{"formula": "Ca7B2", "sg": "R-3", "xc": "r2SCAN", "remark": "the magnetic order is undecided", "maximum local magnetic moment [Bohr magnetons]": 0.03, "magnetization [T]": 0.04, "absolute spin polarisation at the Fermi level [%]": 7}
{"formula": "L10 CoNi", "sg": "P4/mmm", "xc": "r2SCAN", "maximum local magnetic moment [Bohr magnetons]": 2.00, "magnetization [T]": 1.41, "absolute spin polarisation at the Fermi level [%]": 57, "min(E_non-FM) − E_FM [meV per magnetic atom]": 121, "experimental value": "Co0.5Ni0.5 (alloy, Fm-3m): saturation moment per atom = 1.14 μB; CoNi (Fm-3m): ordered moment = 1.8 μB (for Co, neutron diffraction)"}